Calculated properties

BiInMg14 [P4/mmm, tetragonal] was studied in HSEsol, where its electronic density of states near the Fermi level (within about 0.4 eV) equals 0.364 states/eV per atom.